Computed values

compound; symmetry; case; method; remark; result
transition state of the gas-phase protolysis Rh(Me-amd)(CO)2 + CH3SH → Rh(CH3S)(CO)2 + HMe-amd; -; "singlet path; HMe-amd: N,N'-dimethylacetamidine, Me-amd: N,N'-dimethylacetamidinate"; ωB97X-D3(BJ); -; "magnitude of the imaginary wavenumber 49 cm^-1; q_Hirshfeld (first reactant fragment) -0.17 e"
bare GaN(10-10); -; "band of the symmetric N-C stretch of CH3 bonded to N (mixed with the rock of CH3 bonded to N; one mode per cell) at the reacting site after the step SiMe3(NMe2) → SiMe3* + NMe2*, lateral cell size 1.0 nm²"; PBEsol; the product may have lower forms; harmonic normal-mode frequency 963 cm^-1
otherwise clean Si0.25Ge0.75(001)-2×1; -; "band of the bend of SiH bonded to two Ge and Si (the lower in wavenumber of 2 such; one mode per cell) at the reacting site before the step H* + H* → H2(g) (at neighbouring atoms of two dimers in one row (Si-H and Si-H)), 2.5 nm² cell"; rev-vdW-DF2; -; harmonic normal-mode frequency 532 cm^-1
tetragonal perovskite PbTiO3; -; substitutional bromine impurity at the oxygen site (Br_{O}), at the 1b Wyckoff position with 1 Ti nearest neighbours, average distance 1.76 Å; DD-RSH-CAM; -; "minimum Br–Ti interatomic distance in charge state +1 2.48 Å; off-centre displacement of the Br atom at charge +1 0.03 Å; minimum Br–Ti interatomic distance in charge state 0 2.46 Å; off-centre displacement of the Br atom at charge 0 0.04 Å"
hydroxylated wurtzite ZnO(0001), with 5.6 bridging OH per nm²; -; Hf atom (bonded to 3 N and C, and to 2 O of the surface) of intact adsorbed HfCp(NMe2)3, coverage 0.92 per nm²; HSE06 ΔSCF on r²SCAN+rVV10 geometries; "its lab check passed, but had no case like this; the slab has an unscreened polarization field; partly dissociated, with a bond stretched by over 18%; the slab's own field lowers the top's lines by roughly 0.2 eV against the substrate's; its calibration, in a metal, may not carry over; a bond of the surface opens; less sure for a transition metal in a compound"; Hf 4f7/2 core-level binding energy (CLBE, from the surface's pre-adsorption vacuum level, aligned to one measured peak) 18.11 eV
outward H diffusion at the mixed Mo/Si-terminated (110) surface of tetragonal MoSi2; -; at 9.3 H nm⁻² (5 in the cell), for the most weakly bound atom with the others left on the surface: lowest-energy site down to 2.15 Å → lowest-energy surface site, tunneling ignored; RPBE + harmonic transition-state theory on rescaled rev-vdW-DF2 geometries and vibrations; not checked against measurements; "log₁₀(k/s⁻¹) at 200 °C 11.1; log₁₀(k/s⁻¹) at 300 °C 11.5; log₁₀(k/s⁻¹) at 400 °C 11.8"
*N2H4 → *NH2NH + *H on Mo(321) predosed with chlorine to 7.2 atoms nm⁻²; -; simulation cell of 1.11 nm² in the surface plane; harmonic transition-state theory on RPBE//rev-vdW-DF2; any barrier to entering the layer is left out; decadic logarithm of the reactive sticking coefficient at 300 °C in the absence of blocking by the layer -4.9
Al(CH3CH(CH2)CH3)2Cl adsorbed on Al/Cu-terminated θ-CuAl2(101); -; -; detailed balance with unit sticking on rev-vdW-DF2; this method missed its lab check on binding energies; "log10 of the desorption rate constant in s⁻¹ at 200 °C 2.4; log10 of the desorption rate constant in s⁻¹ at 300 °C 5.1; log10 of the desorption rate constant in s⁻¹ at 400 °C 7.0"
Hf(CH3O)4 + CH3CH2OH → Hf(CH3CH2O)(CH3O)3 + CH3OH (gas-phase protonolysis); -; -; transition-state theory with Eckart tunneling on r²SCAN-D4//ωB97X-D3(BJ); "the same calculation in ωB97M-V missed its lab check on rates; overstated, as the saddle lies below the reactants"; "log10 of the bimolecular rate constant in cm³/(molecule·s) at 100 °C (high-pressure limit) -11.3; log10 of the bimolecular rate constant in cm³/(molecule·s) at 200 °C (high-pressure limit) -12.0; log10 of the bimolecular rate constant in cm³/(molecule·s) at 300 °C (high-pressure limit) -12.4; log10 of the bimolecular rate constant in cm³/(molecule·s) at 400 °C (high-pressure limit) -12.7"
amorphous indium gallium zinc oxide with an atomic ratio of In:Ga:Zn = 2:1:2; -; O atom (bonded to 2 In and 1 Ga at 1.85 to 2.07 Å), defect-free, melt-quenched sample 6; r2SCAN; "such values missed their lab check; a learned potential made the glass"; "electric quadrupole coupling constant C_Q of the O-17 nucleus 4.79 MHz; η (EFG) 0.38"
WO3 in the amorphous state; -; reaction W-O + H2S → W-SH + H-O of one molecule with one W-O bond, at one 1.7 Å bond picked for a low product, with the attacked W bonded to 4 O, and the leaving O to 1 W; r²SCAN+rVV10; "a learned potential made the glass; its cells are open ones, with large voids"; "calculated zone-center band gap of the bare supercell before adding the molecule 2.77 eV; calculated E_g (supercell, Γ, pre-reaction complex) 2.76 eV"
hydroxylated α-Al2O3(1-102), with 4.1 terminal OH and 4.1 bridging OH per nm², after adsorbing 6.6 HF per nm²; -; lateral cell area of 1.22 nm²; r²SCAN+rVV10; "a rebuilt layer, which a real surface needn't reach; from a provisional projection; the starting surface has a lower form"; "mean F-Al ICOHP for added F bonded to 1 Al -6.61 eV; mean ICOBI per F–Al bond, added F with 1 Al neighbours 0.47"
interstitial-type O defect near the boundary of non-crystalline HfO2 on non-crystalline Al2O3; -; amorphous Al2O3 layer, 5.1 Å away from interface 2, bonded to 2 oxygen when the charge is +2 and to 3 aluminum when it is -2; HISS; "one site in one model; a metastable level in HSE06; its depth differs with its charge; the same calculation in HSE06 missed its lab check"; defect level (+2/+1) above E_V of a-HfO2 1.40 eV
reaction Rh(C2H4)2(acac)* → Rh(C2H4)(acac)* + C2H4* on Rh(211) precovered with 7.9 NH per nm²; -; 1.78 nm² cell, acac: acetylacetonate; harmonic transition-state theory on RPBE//rev-vdW-DF2; "a lower path, on which other bonds change too, may exist; may be too fast, as any rise to the separated fragments isn't counted"; decadic logarithm of the reactive sticking coefficient at 300 °C in the absence of blocking by the layer -23.7
initially bare Ge(100), with buckled dimers (p(2×2)), after adsorbing 6.3 N per nm²; -; removal of one surface atom as Ge(g), 1.28 nm² cell; HSE06//r²SCAN+rVV10; "not checked against measurements; a rebuilt layer, which a real surface needn't reach; an upper bound"; minimum removal energy over the sites sampled, any ligands coming from the surface 4.21 eV
Co; Fm-3m, #225; substitutional-interstitial Ti-O pair (Ti on the Co site), supercell with 108 lattice sites; r2SCAN; "not checked against measurements; r2SCAN overstates cobalt's moment; only an order of magnitude, with no vibrational entropy"; "log₁₀ K_pair at 100 °C (dilute-limit equilibrium ratio of pair concentration to the product of isolated-solute concentrations, all per host atom) 13.0; log₁₀ K_pair at 400 °C (dilute-limit equilibrium ratio of pair concentration to the product of isolated-solute concentrations, all per host atom) 7.6"